Calculated properties

- PtB (platinum boride) (I4/mmm), (1 0 0)-oriented surface, 5.7 Å thick film: DFT (LDA) work function 5.2 eV
- Ba-Ir compound BaIr (P6₃/mmc), neutral missing Ir atom (site 2 of 2), Ir-rich limit, 32-atom supercell: DFT-PBEsol formation energy 1.4 eV
- Zn₂SiO₄-II, C atom occupying an O lattice site, 1/16 substitution: r²SCAN+D4 substitution energy 7.7 eV
- ordered Hf₀.₅Zr₄.₅Ga₃O (P1), dopants on mutually distant sites: r²SCAN+SOC (remark: doubtful: it includes the strain energy of another functional's geometry) interaction energy of the pair (negative for attraction) -0.195 eV
- Y-Sc-Rh-Pd compound Y₅ScRh₃Pd₃ (Imm2): DFT-PBEsol formation energy -0.8 eV per atom
- ordered Rb₀.₂Na₀.₈I (C2/m), (1 1 0)-oriented surface, 8.8 Å thick film: HISS+SOC calculated smallest direct gap 4.492 eV
- Pb₇S₅Se₂ (P1̄): DFT-PBEsol (remark: doubtful: it relaxed to a cell whose proportions differ from the given one's by over 8%; without LO-TO splitting) highest zone-center phonon frequency 221 cm⁻¹
- SrGaAlS₄ (strontium gallium aluminum sulfide) (P4/nbm): DFT-PBEsol bulk modulus 39 GPa
- MnCo3Ga2 (Cmmm), (010) surface, 5.9 Å film: DFT-r2SCAN (remark: doubtful) surface energy 1.4 J/m²
- SrCaNI (R3m): r²SCAN+rVV10 calculated widest gap near the Fermi level 2.455 eV, calculated gap between filled and empty levels 2.455 eV
- CsICl₆ (R3̄m), neutral missing Cs atom, 32-atom supercell, referenced to the pure elements: r²SCAN+rVV10 formation energy 6.0 eV
- Hf-Nb-In compound Hf₅Nb₃In₄ (Cm): optB86b-vdW (remark: doubtful: it includes the strain energy of another functional's geometry) formation energy -0.1 eV per atom
- BaWO₃ (barium tungsten oxide) (Pm3̄m): DFT-HSE06 density of states within about 0.4 eV of the Fermi level 0.267 states/eV per atom
- paramontroseite VO₂ (Pnma), (1 0 0)-oriented surface, 13.9 Å thick film: DFT-HSE06 density of states within about 0.2 eV of the Fermi level 0.055 states/eV per atom, spin polarisation near the Fermi level 100 %, largest spin moment on one atom 0.943 μB
- Ba₅As₂ (barium arsenide) (C2/c): r²SCAN+D3(BJ) formation energy -0.9 eV per atom
- Ni-Au-Ag-In compound NiAuAgIn₂ (P3m1), (112̄0)-oriented surface, 4.4 Å thick film: DFT-r2SCAN mean distance to the nearest neighbour 2.637 Å, distance between the film's outermost nuclei 2.714 Å, shortest distance between two atoms 2.550 Å
- Zr-In compound ZrIn₂, (001)-cut slab, approx. thickness 14 Å, Al instead of the outermost In: HISS work function 4.0 eV
- H₄Pb₂CuO₄Cl₂ (P4mm), Se atom occupying a Cl lattice site (1-fold site), 1/4 substitution: MACE-MPA-0 (machine-learned potential) substitution energy 2.1 eV
- GdBiO₄ (gadolinium bismuth oxide) (C2/c): DD-r²SCANH calculated widest gap near the Fermi level 3.070 eV, calculated gap between filled and empty levels 2.163 eV, largest spin moment on one atom 6.945 μB
- hexagonal Fe₃Ge, (101̄1)-oriented surface, 6.0 Å thick film: optPBE-vdW (remark: doubtful: it includes the strain energy of another functional's geometry) surface energy 2.1 J/m²
- MgSe (magnesium selenide) (Pmmn), S atom occupying a Se lattice site (site 2 of 2), S doping level: 4.17%: r²SCAN0 calculated widest gap near the Fermi level 4.644 eV, calculated gap between filled and empty levels 4.644 eV [experimental value: undoped MgSe (zinc blende, F-43m): band gap 4.05 eV (300 K)]
- Ca3IrAl3Si2 (P-62m), (10-10) surface, 17.8 Å film: DFT-r2SCAN surface energy 1.1 J/m²
- Li5NBr2 (Immm), (010) surface, 12.0 Å film: DFT-PBEsol mean distance to the nearest neighbour 2.049 Å, distance between the film's outermost nuclei 10.80 Å, shortest distance between two atoms 1.850 Å
- LiScI₄ (lithium scandium iodide) (C2/m), Te atom occupying an I lattice site (next to 1 Li and 2 Sc), 1/24 substitution: r²SCAN+D3(BJ) lattice constant a 15.39 Å, lattice constant b 4.156 Å, lattice constant c 7.232 Å, mean distance from the doped site to its 3 nearest neighbours 3.013 Å, change in volume per atom -0.031 %
- Ti₂GaN (titanium gallium nitride) (P6₃/mmc): TM density of states within about 0.4 eV of the Fermi level 0.427 states/eV per atom
- YCd₂SbO₆ (R3), neutral missing Sb atom, 40 atoms per supercell: DFT-r2SCAN mean outward shift of the defect site's first shell of neighbours 0.266 Å, largest shift of a host atom 0.559 Å
- Rh-Pt compound Rh₇Pt (Fm3̄m), Ag atom occupying a Pt lattice site, 1/4 substitution: DFT-PBEsol density of states within about 0.4 eV of the Fermi level 1.399 states/eV per atom
- HfZrTiS₄Se₂ (Cm): PET-MAD-S 1.6 (machine-learned potential) (remark: doubtful: it includes the strain energy of another functional's geometry) energy of mixing from Hf2TiS4Se2 and Zr2TiS4Se2 in the Cm structure -1.767 meV/atom
- VMo₂NbSe₈ (vanadium molybdenum niobium selenide) (P6̄m2), As atom occupying a Se lattice site (site 4 of 4), 1/24 substitution: r²SCAN+D3(BJ) largest spin moment on one atom 1.137 μB
- Mg2Cd3Te5 (Imm2), (100) surface, 4.6 Å film: WC (remark: doubtful: it includes the strain energy of another functional's geometry) surface energy 0.3 J/m²
- K2PbSeTe (P21/m): DFT-r2SCAN volume 41 Å³ per atom
- Sn2PtS4Se2 (Cm), sheet, 1 layer: HISS calculated smallest direct gap 2.551 eV, hole mass (harmonic mean over directions) 0.393 m_e